{"compound": "free-standing (001) slab of polar orthorhombic (Pca21) HfO₂ with 3 cation layers", "system": "polar axis c, with 1 × (OH⁻ added on the positive face and H⁺ added on the negative face) per 26 Å² cell", "method": "HSE06 on r2SCAN+rVV10 geometries", "remark": "this method missed its lab check; sensitive to the arrangement of H; the k-mesh can miss a band edge", "depth of the bulk valence band maximum below the vacuum level of the positive polar face [eV]": 7.71, "ionization energy from the bulk VBM at the negative polar surface [eV]": 7.97}
{"compound": "slab model of the orthorhombic Pbcn ZrO₂ (010) surface (free-standing, 8 cation layers)", "system": "indexed on a 5.0 × 5.6 × 5.2 Å cell, bare", "method": "HSE06 on r2SCAN+rVV10 geometries", "remark": "not checked against measurements; the Pbcn crystal isn't quite a minimum; the film left that phase as it relaxed, and what it became depends on the search; the k-mesh can miss a band edge", "ionisation energy I (mean of top and bottom faces) [eV]": 8.23, "electron affinity averaged over both surfaces [eV]": 3.16, "theoretical bandgap energy (counting any surface states) [eV]": 5.07}
{"compound": "freestanding anatase (I41/amd) TiO₂ (101) slab with 4 cation layers", "system": "2×1 cell, with 4 H2O taken up on each face per 39 Å² cell", "method": "r2SCAN+rVV10", "remark": "not checked against measurements; some molecules are loosely bound and turn easily; sensitive to the arrangement of H; the k-mesh can miss a band edge", "ionisation energy I (mean of top and bottom faces) [eV]": 7.62, "electron affinity averaged over both surfaces [eV]": 4.92, "theoretical bandgap energy (counting any surface states) [eV]": 2.70}
{"compound": "freestanding Hf₀.₅Zr₀.₅O₂ membrane with (100) faces and 6 cation layers, derived from the monoclinic P21/c polymorph", "system": "Hf and Zr in alternate planes, with 1 × (O replaced by 2 F) on each face per 27 Å² cell", "method": "HSE06 on r2SCAN+rVV10 geometries", "remark": "not checked against measurements; the k-mesh can miss a band edge", "surface ionization potential on the side where the vacuum level lies higher [eV]": 9.93, "ionization energy of the surface with the lower vacuum level [eV]": 9.80, "electron affinity of the surface with the higher vacuum level [eV]": 4.45, "electron affinity of the surface with the lower vacuum level [eV]": 4.33, "theoretical bandgap energy (counting any surface states) [eV]": 5.47}